formula; space group; system; theory; result; measured
2H-AlN; -; -; hybrid DFT (HSE06); calculated band gap E_g 5.40 eV; band gap = 6.2 eV (2H, direct)
Ge2N2O; Cmc21, No. 36; -; revPBE+D3(BJ); directionally averaged hole effective mass (harmonic mean) 1.816 m_e; -
ZrGe2SiO8; Cmm2; -; rigid-ion Morse (force field); cell volume per atom 10.0 Å³ per atom; -
SiSe2; Ibam, No. 72; at 8 GPa; PBE+D3(BJ); cell volume per atom 20.9 Å³ per atom; -